DFT results

formula  case  method  remark  result
clean TiN(100)  Mo(CO)6 adsorbed on a full inhibitor layer of 1,2,4-triazole (bound by triazole → C2H2N3* + ½ H2; 5.6 per nm²), less one molecule per cell,, 1.78 nm² cell  transition-state theory on r2SCAN+rVV10  not checked against measurements; with estimated vibrations  Arrhenius E$_{des}$ for intact molecular desorption at 250 °C 0.84 eV; log10 of the frequency factor for molecular desorption in s⁻¹ at 250 °C 16.4; decadic logarithm of the molecular desorption rate constant in s⁻¹ at 150 °C 6.4; decadic logarithm of the molecular desorption rate constant in s⁻¹ at 250 °C 8.4; decadic logarithm of the molecular desorption rate constant in s⁻¹ at 350 °C 9.6
clean ruthenium (0001) surface  hydridodimethylaluminium adsorbed, 1.01 nm² cell  transition-state theory on rev-vdW-DF2//r2SCAN+rVV10  this method missed its lab check on desorption  Arrhenius E$_{des}$ for intact molecular desorption at 250 °C 2.44 eV; decadic logarithm of the molecular desorption rate constant in s⁻¹ at 150 °C -10.3; decadic logarithm of the molecular desorption rate constant in s⁻¹ at 250 °C -4.7; decadic logarithm of the molecular desorption rate constant in s⁻¹ at 350 °C -1.0; decadic logarithm of the molecular desorption rate constant in s⁻¹ at 450 °C 1.7
bare W(110)  tris(cyclopentadienyl)lanthanum adsorbed on a full inhibitor layer of butanethiol (bound by BuSH → C4H9S* + ½ H2; 6.1 per nm²), 1.48 nm² cell  transition-state theory on r2SCAN+rVV10  not checked against measurements; with estimated vibrations  Arrhenius E$_{des}$ for intact molecular desorption at 250 °C 0.51 eV; log10 of the frequency factor for molecular desorption in s⁻¹ at 250 °C 17.6; decadic logarithm of the molecular desorption rate constant in s⁻¹ at 150 °C 11.5; decadic logarithm of the molecular desorption rate constant in s⁻¹ at 250 °C 12.7
methyl-functionalized amorphous SiO$_2$ (model of SiOCH) with 2.8 Si-CH$_3$/nm² and 1.4 OH/nm²  Si(NCO)4 adsorbed, 1.45 nm² cell  transition-state theory on HSE06-D3(BJ)//r2SCAN+rVV10  not checked against measurements; one patch of a glass that a learned potential made; the slab may have a lower form  Arrhenius E$_{des}$ for intact molecular desorption at 250 °C 0.84 eV; decadic logarithm of the molecular desorption rate constant in s⁻¹ at 150 °C 9.5; decadic logarithm of the molecular desorption rate constant in s⁻¹ at 250 °C 11.4; decadic logarithm of the molecular desorption rate constant in s⁻¹ at 350 °C 12.7
bare amorphous HfO2  tetrakis(dimethylamido)hafnium adsorbed on a full inhibitor layer of (dimethylamino)trimethylsilane (bound by SiMe3(NMe2) → SiC3H9* + C2H6N*; 0.8 per nm²), 1.19 nm² cell  transition-state theory on optB88-vdW//r2SCAN+rVV10  not checked against measurements; one patch of a glass that a learned potential made; with estimated vibrations  Arrhenius E$_{des}$ for intact molecular desorption at 250 °C 1.83 eV; decadic logarithm of the molecular desorption rate constant in s⁻¹ at 150 °C 3.9; decadic logarithm of the molecular desorption rate constant in s⁻¹ at 250 °C 8.1; decadic logarithm of the molecular desorption rate constant in s⁻¹ at 350 °C 10.9
amorphous MoO$_3$ surface bearing 4.1 OH groups per square nanometer, a model of the native oxide on Mo metal  HfCl4 adsorbed on a full inhibitor layer of ethanol (bound by EtOH + OH* → C2H5O* + H2O; 3.4 per nm²), less one molecule per cell,, 1.46 nm² cell  transition-state theory on HSE06-D3(BJ)//r2SCAN+rVV10  not checked against measurements; one patch of a glass that a learned potential made; with estimated vibrations  Arrhenius E$_{des}$ for intact molecular desorption at 250 °C 1.40 eV; decadic logarithm of the molecular desorption rate constant in s⁻¹ at 150 °C 1.1; decadic logarithm of the molecular desorption rate constant in s⁻¹ at 250 °C 4.3; decadic logarithm of the molecular desorption rate constant in s⁻¹ at 350 °C 6.5
GaN(0001) surface terminated by OH on three quarters of the top Ga and by H$_2$O on the remaining quarter  MoF6 adsorbed, 1.05 nm² cell  transition-state theory on ωB97M-V//r2SCAN+rVV10  not checked against measurements; includes a surface proton's move; the polar slab has an unscreened field; the slab has a lower form  Arrhenius E$_{des}$ for intact molecular desorption at 250 °C 1.54 eV; decadic logarithm of the molecular desorption rate constant in s⁻¹ at 150 °C 0.6; decadic logarithm of the molecular desorption rate constant in s⁻¹ at 250 °C 4.2; decadic logarithm of the molecular desorption rate constant in s⁻¹ at 350 °C 6.5; decadic logarithm of the molecular desorption rate constant in s⁻¹ at 450 °C 8.2
clean copper (111) surface  H2O adsorbed on a full inhibitor layer of 1,3-dimethylimidazol-2-ylidene (bound by IMe → C5H7N2* + ½ H2; 3.4 per nm²), 1.48 nm² cell  transition-state theory on rev-vdW-DF2//r2SCAN+rVV10  r2SCAN+rVV10 missed its lab check on layers' densities and losses  Arrhenius E$_{des}$ for intact molecular desorption at 250 °C 0.31 eV; decadic logarithm of the molecular desorption rate constant in s⁻¹ at 150 °C 11.1; decadic logarithm of the molecular desorption rate constant in s⁻¹ at 250 °C 11.9; decadic logarithm of the molecular desorption rate constant in s⁻¹ at 350 °C 12.3; decadic logarithm of the molecular desorption rate constant in s⁻¹ at 450 °C 12.6
disordered RuO2 layer on Ru(0001), with 3.8 OH per nm² (a model of ruthenium's native oxide)  bis(ethylcyclopentadienyl)ruthenium adsorbed on a full inhibitor layer of acetic acid (bound by AcOH + OH* → C2H3O2* + H2O; 3.8 per nm²), less one molecule per cell,, 1.57 nm² cell  transition-state theory on rev-vdW-DF2//r2SCAN+rVV10  not checked against measurements; a better pose may have been missed; its electronic state is in doubt; one patch of a glass that a learned potential made; the reference layer relaxed to a lower form; with estimated vibrations  Arrhenius E$_{des}$ for intact molecular desorption at 250 °C 0.66 eV; decadic logarithm of the molecular desorption rate constant in s⁻¹ at 150 °C 10.3; decadic logarithm of the molecular desorption rate constant in s⁻¹ at 250 °C 11.9; decadic logarithm of the molecular desorption rate constant in s⁻¹ at 350 °C 12.9
clean distorted cubic-phase TaN(100)  bis(ethylcyclopentadienyl)ruthenium adsorbed, 1.54 nm² cell  transition-state theory on optB88-vdW//r2SCAN+rVV10  not checked against measurements; a structure isn't fully relaxed; its electronic state is in doubt; the ideal slab's distortion is peculiar to this cell  Arrhenius E$_{des}$ for intact molecular desorption at 250 °C 1.01 eV; decadic logarithm of the molecular desorption rate constant in s⁻¹ at 150 °C 5.4; decadic logarithm of the molecular desorption rate constant in s⁻¹ at 250 °C 7.8; decadic logarithm of the molecular desorption rate constant in s⁻¹ at 350 °C 9.3; decadic logarithm of the molecular desorption rate constant in s⁻¹ at 450 °C 10.4
Si(110) slab with one H adsorbed on each Si atom of the top layer  MoCl5 adsorbed, 1.25 nm² cell  transition-state theory on optB88-vdW//r2SCAN+rVV10  not checked against measurements  Arrhenius E$_{des}$ for intact molecular desorption at 250 °C 0.53 eV; decadic logarithm of the molecular desorption rate constant in s⁻¹ at 150 °C 10.3; decadic logarithm of the molecular desorption rate constant in s⁻¹ at 250 °C 11.5; decadic logarithm of the molecular desorption rate constant in s⁻¹ at 350 °C 12.3; decadic logarithm of the molecular desorption rate constant in s⁻¹ at 450 °C 12.9
amorphous Al$_2$O$_3$ surface with an OH density of 7.2 nm⁻²  (cyclopentadienyl)indium adsorbed on a full inhibitor layer of (dimethylamino)trimethylsilane (bound by SiMe3(NMe2) + H* → SiC3H9* + C2H7N; 2.7 per nm²), less one molecule per cell,, 1.11 nm² cell  transition-state theory on r2SCAN+rVV10  not checked against measurements; one patch of a glass that a learned potential made; the slab has a lower form; with estimated vibrations  Arrhenius E$_{des}$ for intact molecular desorption at 250 °C 0.76 eV; log10 of the frequency factor for molecular desorption in s⁻¹ at 250 °C 16.1; decadic logarithm of the molecular desorption rate constant in s⁻¹ at 150 °C 7.1; decadic logarithm of the molecular desorption rate constant in s⁻¹ at 250 °C 8.8; decadic logarithm of the molecular desorption rate constant in s⁻¹ at 350 °C 10.0
amorphous Si$_3$N$_4$ with 4.3×10¹⁴ cm⁻² NH$_2$ and 4.3×10¹⁴ cm⁻² NH  tris(acetylacetonato)rhodium adsorbed, 2.33 nm² cell  transition-state theory on HSE06-D3(BJ)//r2SCAN+rVV10  not checked against measurements; one patch of a glass that a learned potential made; the slab has a lower form  Arrhenius E$_{des}$ for intact molecular desorption at 250 °C 1.11 eV; decadic logarithm of the molecular desorption rate constant in s⁻¹ at 150 °C 6.0; decadic logarithm of the molecular desorption rate constant in s⁻¹ at 250 °C 8.6; decadic logarithm of the molecular desorption rate constant in s⁻¹ at 350 °C 10.3; decadic logarithm of the molecular desorption rate constant in s⁻¹ at 450 °C 11.5